DFT-r2SCAN gives an O atom (neighbours Ga at 1.83 Å (which has 4 O), Zn at 2.00 Å (5 O), In at 2.38 Å (6 O), In at 2.38 Å (5 O); 2.33 Å from the defect) at an O vacancy (charge +2; the missing O was bonded to 1 In, 1 Ga and 2 Zn; nearest metals Ga at 2.3 Å, Zn at 2.3 Å, Zn at 2.5 Å, In at 2.6 Å and Zn at 3.1 Å) in a-In–Ga–Zn–O with cation ratio In:Ga:Zn = 3:2:1 (remark: such values missed their lab check; a learned potential made the glass; the sign means little, as η is near 1) a C_Q (e²qQ/h) of ¹⁷O of 3.45 MHz and a ηQ of 0.86.
LAK on r2SCAN geometries gives an O atom (bonded to 2 Ga and 1 Zn; 3.65 Å from the defect) at interstitial H (charge +1; as a hydroxyl; nearest metals Ga at 2.3 Å, Ga at 2.4 Å, Ga at 2.6 Å, Zn at 2.6 Å and Zn at 3.0 Å) in amorphous Ga-Zn-O with Ga:Zn = 2:1 (remark: such values missed their lab check; a learned potential made the glass) a C_Q (e²qQ/h) of ¹⁷O of 4.20 MHz.
HSE06 on r2SCAN geometries predicts that an O atom (bonded to 2 In and 1 Ga; 3.61 Å from the defect) at interstitial H (charge -1; as H on metal; nearest metals Ga at 1.7 Å, In at 1.9 Å, In at 2.9 Å, In at 3.2 Å and Ga at 3.6 Å) in amorphous In-Ga-O with In:Ga = 2:1 (remark: such values missed their lab check; a learned potential made the glass; usually not the lowest form at this charge) has a C_Q (e²qQ/h) of ¹⁷O of 5.72 MHz.
LAK on r2SCAN geometries gives an O atom (bonded to 3 Ga; 3.11 Å from the defect) at an O vacancy (charge +2; the missing O was bonded to 3 Ga; nearest metals Ga at 2.2 Å, Ga at 2.6 Å, Ga at 2.6 Å, Ga at 3.1 Å and Ga at 3.2 Å) in amorphous In-Ga-O with In:Ga = 1:2 (remark: such values missed their lab check; a learned potential made the glass; includes a lasting rearrangement of the glass; the sign means little, as η is near 1) a C_Q (e²qQ/h) of ¹⁷O of 5.27 MHz.
r2SCAN with semicore states gives an O atom (bonded to 4 In at 2.05 to 2.57 Å) in In2O3 in the amorphous state (sample 6, generated by quenching, no defect introduced) (remark: such values missed their lab check; a learned potential made the glass) a C_Q (e²qQ/h) of ¹⁷O of 3.07 MHz.
r2SCAN with semicore states predicts that an O atom (bonded to 1 In, 1 Ga and 2 Zn at 1.87 to 2.30 Å) in a-In–Ga–Zn–O with cation ratio In:Ga:Zn = 1:1:2 (sample 7, generated by quenching, no defect introduced) (remark: such values missed their lab check; a learned potential made the glass) has a C_Q (e²qQ/h) of ¹⁷O of -3.19 MHz.
r2SCAN with semicore states gives an O atom (bonded to 1 In and 2 Ga at 1.82 to 2.10 Å) in amorphous In-Ga-Zn oxide (In:Ga:Zn = 1:4:1) (defect-free, quenched sample 7) (remark: such values missed their lab check; a learned potential made the glass) a C_Q (e²qQ/h) of ¹⁷O of 4.75 MHz.
DFT-r2SCAN gives an O atom (bonded to 1 Ga and 3 Zn; 3.32 Å from the defect) at an O vacancy (charge +2; the missing O was bonded to 1 Ga and 2 Zn; nearest metals Zn at 2.0 Å, Zn at 2.7 Å, Ga at 2.7 Å, Zn at 2.8 Å and Zn at 3.0 Å) in amorphous Ga-Zn-O with Ga:Zn = 1:5 (remark: such values missed their lab check; a learned potential made the glass; includes a lasting rearrangement of the glass) a C_Q (e²qQ/h) of ¹⁷O of 3.29 MHz and a ηQ of 0.66.
DFT-r2SCAN predicts that an O atom (neighbours Ga at 1.87 Å (which has 4 O), Zn at 1.97 Å (4 O), Zn at 2.03 Å (4 O), Zn at 2.43 Å (5 O); 2.29 Å from the defect) at an O vacancy (charge +2; the missing O was bonded to 1 Ga and 2 Zn; nearest metals Zn at 2.0 Å, Ga at 2.0 Å, Zn at 2.2 Å, Ga at 3.2 Å and Zn at 3.2 Å) in amorphous Ga-Zn-O with Ga:Zn = 1:2 (remark: such values missed their lab check; a learned potential made the glass; includes a lasting rearrangement of the glass) has a C_Q (e²qQ/h) of ¹⁷O of 4.26 MHz and a ηQ of 0.76.
r2SCAN with semicore states gives an O atom (bonded to 1 In, 2 Ga and 1 Zn at 1.90 to 2.32 Å) in amorphous In-Ga-Zn oxide (In:Ga:Zn = 2:1:3) (defect-free, quenched sample 7) (remark: such values missed their lab check; a learned potential made the glass) a C_Q (e²qQ/h) of ¹⁷O of -1.56 MHz.
HSE06 on r2SCAN geometries predicts that an O atom (bonded to 2 In and 1 Zn; 3.33 Å from the defect) at an O vacancy (charge +2; the missing O was bonded to 2 In and 2 Zn; nearest metals Zn at 2.0 Å, In at 2.2 Å, Zn at 2.3 Å, In at 2.4 Å and In at 3.6 Å) in amorphous In-Zn oxide (In:Zn = 2:1) (remark: such values missed their lab check; a learned potential made the glass; includes a lasting rearrangement of the glass) has a C_Q (e²qQ/h) of ¹⁷O of 4.76 MHz.
r2SCAN with semicore states predicts that an O atom (bonded to 2 In and 1 Ga at 1.80 to 2.19 Å) in amorphous In-Ga-O with In:Ga = 1:5 (sample 8, generated by quenching, no defect introduced) (remark: such values missed their lab check; a learned potential made the glass) has a C_Q (e²qQ/h) of ¹⁷O of 4.20 MHz.
DFT-r2SCAN predicts that an O atom (bonded to 1 In and 2 Ga; 2.81 Å from the defect) at an O vacancy with one H 2.8 Å away (charge -1; as H on metal; the missing O was bonded to 2 Ga and 2 Zn; the metals nearest to the vacant site are Ga at 1.5 Å, Ga at 1.6 Å, Zn at 2.5 Å, Zn at 2.8 Å and Ga at 3.6 Å) in amorphous InGaZnO4 of low density (5.24 g/cm³) (remark: such values missed their lab check; a learned potential made the glass; metals trap two of the electrons, and in HSE06 such forms are almost never as stable as charge +1) has a C_Q (e²qQ/h) of ¹⁷O of 4.41 MHz and a ηQ of 0.49.
LAK on r2SCAN geometries predicts that an O atom (bonded to 1 In and 2 Zn at 1.88 to 2.04 Å) in amorphous In-Zn-O with In:Zn = 1:1 (sample 5, generated by quenching, no defect introduced) (remark: such values missed their lab check; a learned potential made the glass) has a C_Q (e²qQ/h) of ¹⁷O of 3.29 MHz.
LAK on r2SCAN geometries gives an O atom (bonded to 3 Ga and 1 Zn; 3.01 Å from the defect) at interstitial H (charge +1; as a hydroxyl; nearest metals Ga at 2.4 Å, Zn at 2.7 Å, Ga at 2.8 Å, Zn at 2.8 Å and Ga at 3.4 Å) in amorphous Ga-Zn-O with Ga:Zn = 1:1 (remark: such values missed their lab check; a learned potential made the glass) a C_Q (e²qQ/h) of ¹⁷O of -3.54 MHz.
LAK on r2SCAN geometries predicts that an O atom (bonded to 1 In and 3 Zn at 2.01 to 2.13 Å) in amorphous In-Zn-O with In:Zn = 1:5 (sample 4, generated by quenching, no defect introduced) (remark: such values missed their lab check; a learned potential made the glass) has a C_Q (e²qQ/h) of ¹⁷O of -3.32 MHz.